First-principles data

Calculations on Na3Ba2CaP2As (space group Amm2) (on the lattice of Na3Ba2CaP2Sb) with DFT (PBEsol) (remark: doubtful) yield a static dielectric constant of 26.2.
With DFT (PBEsol), we obtain for ordered MgTe0.25Se0.75 (space group P63mc) a static dielectric constant of 7.6.
With r2SCAN+D3(BJ), we obtain for CdZnSnSe4 (space group I-4) (+2% biaxial strain in the (001) plane) a static dielectric constant of 10.5.
With DFT (PBEsol), we obtain for BaAu2O4 (space group I41/a) (+1.2% uniaxial strain along [001]) a static dielectric constant of 10.9.
Calculations on cubic CaSiO3 perovskite (space group Pm-3m) (+4.5% biaxial strain in the (110) plane) with DFT (PBEsol) (remark: doubtful: two programs disagree under PBEsol) yield a static dielectric constant of 52.0. Experimentally, unstrained CaSiO3 (wollastonite, P-1) has a static permittivity of 6.17 (293 K).
Calculations on Al5N2P2As (space group Imm2) with DFT (PBEsol) yield a static dielectric constant of 12.7.
With DFT (PBEsol), we obtain for CdTiO3 (space group Cmc21) (on the lattice of ZnTiO3) (remark: doubtful: two programs disagree under PBEsol) a static dielectric constant of 76.1. As measured, unstrained CdTiO3 (orthorhombic distorted perovskite, Pnma) has a static permittivity of 250 (298 K).
With DFT (PBEsol), we obtain for AgH3NI (space group P21/m) a static dielectric constant of 6.8.
Calculations on CaV2O6 (space group C2/m) (-0.5% uniaxial strain along [001]) with DFT (PBEsol) yield a static dielectric constant of 11.3. When unstrained CaV2O6 (monoclinic, C2/m) is measured, the static permittivity is 10.2 (ceramic, microwave frequency, 95.5% dense).
With DFT (r2SCAN), we obtain for BaSrS2O8 (space group R-3) (on the lattice of BaSrSe2O8) a static dielectric constant of 10.5.
With DFT (PBEsol), we obtain for RbBaSb (space group P4/nmm) (remark: doubtful) a static dielectric constant of 9.8.
With DFT (r2SCAN), we obtain for CaPdSb2O6 (space group R3) (on the lattice of CaPdBi2O6) a static dielectric constant of 13.9.
With DFT (r2SCAN), we obtain for Na2Li2Zn2SeS3 (space group Cm) a static dielectric constant of 9.4.
With DFT (PBEsol), we obtain for Cs3RbLi2P2 (space group Pm) (-3% uniaxial strain along [100]) (remark: doubtful) a static dielectric constant of 15.4.
With DFT (r2SCAN), we obtain for In2AlGaB2N6 (space group P1) (at 3 GPa) a static dielectric constant of 11.2.
Calculations on LiYTe2 (space group I41/amd) with r2SCAN+D3(BJ)-ATM (remark: doubtful) yield a static dielectric constant of 20.5.
Calculations on KCaBN2 (space group I-4m2) with DFT (PBEsol) yield a static dielectric constant of 13.9.
With r2SCAN+D4, we obtain for LaSbO4 (space group C2/c) a static dielectric constant of 14.1.
With DFT (PBEsol), we obtain for Li3MoO3F3 (space group R3) (+1% biaxial strain in the (0001) plane) a static dielectric constant of 11.0.
Calculations on KHS (space group I4/m) with DFT (PBEsol) yield a static dielectric constant of 9.0.
With DFT (PBEsol), we obtain for RbLiGeF6 (space group P312) a static dielectric constant of 5.2.
With DFT (PBEsol), we obtain for Na2HOCl (space group P21/m) a static dielectric constant of 7.2.
With DFT (PBEsol), we obtain for double perovskite Sr2AlTaO6 (+3% biaxial strain in the (110) plane, other dimensions held) a static dielectric constant of 40.0. Experiment gives unstrained Sr(Al0.5Ta0.5)O3 (cubic, Fm-3m) a static permittivity of 11.78 (ordered).
Calculations on BaB2GeO6 (space group R-3) (+1.5% uniaxial strain along [0001], other dimensions held) with DFT (PBEsol) yield a static dielectric constant of 10.8.
Calculations on K2PtS2 (space group Cmc21) (at 2 GPa) with DFT (PBEsol) yield a static dielectric constant of 8.4.
Calculations on CaZn4S5 (space group I-4m2) (on the lattice of CaZn4Se5) with DFT (PBEsol) yield a static dielectric constant of 11.8.
Calculations on Cd2Si2P3As (space group C2) with DFT (r2SCAN) yield a static dielectric constant of 12.5.
With DFT (r2SCAN), we obtain for Ba2Nb2O7 (space group C2/m) (-1.5% uniaxial strain along [010]) a static dielectric constant of 8.0.
With DFT (r2SCAN), we obtain for CsRbK2Au2Sb2 (space group Pm) a static dielectric constant of 12.0.
With DFT (PBEsol), we obtain for scheelite LuNbO4 (space group I41/a) (+1% biaxial strain in the (001) plane) a static dielectric constant of 22.6. In the lab, unstrained LuNbO4 (C2/c) shows a static permittivity of 17.4 (ceramic, microwave frequency (GHz)).
Calculations on Sc2SnSe4 (space group Fd-3m) with DFT (PBEsol) (remark: doubtful) yield a static dielectric constant of 23.0.
Calculations on Al5P4As (space group I-4m2) with DFT (PBEsol) yield a static dielectric constant of 10.7.